{"formula": "bare zinc-blende ZnS(110)", "case": "O atom (bonded to S and Zn of the surface; O-surface S 1.51 Å, O-surface Zn 1.96 Å; one of 2 alike) of reacted O3 (split into 3 × O (on S and Zn)), coverage 0.82 per nm²", "xc": "HSE06 ΔSCF on r2SCAN+rVV10 geometries", "remark": "its lab check passed, but had no case like this; other products may be lower", "BE(O 1s) relative to E_vac of the surface prior to adsorption (single-line experimental calibration) [eV]": 536.51}
{"formula": "monoclinic HfO2", "sg": "P21/c", "case": "Mg on Hf's site next to Ti on Hf's site, net spin 0 μB at charge -2 and 1 μB at charge -3", "xc": "DFT-HSE06", "remark": "the pair isn't bound at some charges; such energies were too low in their lab check", "E_em^vert (e⁻ capture, initial q = -2) [eV]": 0.27, "vertical photoionization energy for electron emission from charge state -3 [eV]": 2.40}